## SnCuAg in F-43m, #216, (110) slab, 10.7 Å thick film
GGA-PBEsol results
work function: 4.55 eV

## RhAg2F8 in C2/m, (100) surface, 14.5 Å film
AM05 results
work function: 6.91 eV

## Ga<sub>8</sub>Pd<sub>6</sub>Mg, (10-11)-oriented slab, approximately 12 Å thick, indexed in the ordered unit cell, with Sn on the outermost Ga sites
mBEEF results
work function: 4.66 eV

## CrRh3, (100) film, about 8 Å thick
MS1 results
remark: doubtful
work function: 4.83 eV

## TiCu3 in P63/mmc, (10-10) surface, 9.2 Å film
HSE06 results
work function: 4.00 eV

## Ga<sub>2</sub>WHf<sub>2</sub> in P4/mbm, #127, (100) slab, 13.8 Å thick film
r²SCAN results
work function: 4.17 eV

## BiRu<sub>2</sub>Sc in Fm-3m, #225, (110) slab, 9.1 Å thick film
rev-vdW-DF2 results
work function: 4.25 eV

## AuAsTe in C2/m, #12, (100) slab, 17.2 Å thick film
HSE06 results
remark: doubtful: this k-mesh is coarse for a metal
work function: 4.62 eV

## CoLaC<sub>2</sub> in Amm2, #38, (010) slab, 11.3 Å thick film
BEEF-vdW results
work function: 3.38 eV

## Sn<sub>6</sub>Fe<sub>6</sub>Hf in P6/mmm, #191, (10-11) slab, 12.2 Å thick film
mBEEF results
remark: not the ground state
work function: 4.47 eV

## ZnAg<sub>6</sub>Ca<sub>2</sub> in P-3m1, #164, (0001) slab, 12.1 Å thick film
HSE06 results
work function: 3.97 eV

## BaCaZn, (100) film, about 14 Å thick (on the ordered crystal's own axes)
LDA results
work function: 1.54 eV